formula  symmetry  system  method  remark  formation enthalpy [eV]
HfZrPd4In2  P-6m2  neutral Zr vacancy, 32-atom cell, from the pure elements  PET-OMAD-S (machine-learned potential)  -  3.24
CoFeTi₂Sb₂  No. 122  neutral iron vacancy, 24-site supercell, all Δμ = 0 relative to the elemental phases  PBEsol  -  0.47
Al₂In₆N₅P₃  No. 8  neutral nitrogen self-interstitial, 32-site supercell, all Δμ = 0 relative to the elemental phases  r2SCAN  -  2.50
Al₃Ga₃In₂N₈  No. 8  neutral aluminum antisite on the gallium site (site 2 of 3), 32-site supercell, all Δμ = 0 relative to the elemental phases  BLYP  doubtful: it includes the strain energy of another functional's geometry  -2.60